HSE06 gives Al on Si's site next to Te on Si's site in diamond cubic Si (Fd-3m) (charge 0, spin 1/2, about C3v symmetry, nucleus: Si with 3 Si at 2.34 Å and 1 Te at 2.62 Å, with the most spin, mean of 3 alike) (remark: the cell is far too small for this state; the isotropic part lacks core polarization) an isotropic ²⁹Si hyperfine coupling a of -11.8 MHz and an axial ²⁹Si hyperfine coupling b (A∥ = a + 2b) of -8.72 MHz.
HSE06 predicts that a complex of a B-on-Si substitution and an Al-on-Si substitution in 4H-SiC (P63mc) (4H polytype, charge -1, spin 1/2, on the hexagonal site of Si and the quasi-cubic site of Si, about Cs symmetry, nucleus: Si with 4 C at 1.86 to 1.89 Å, 1.86 Å from the atom with the most spin) (remark: the isotropic part lacks core polarization) has an isotropic ²⁹Si hyperfine coupling a of 26.8 MHz and an axial ²⁹Si hyperfine coupling b (A∥ = a + 2b) of 0.68 MHz.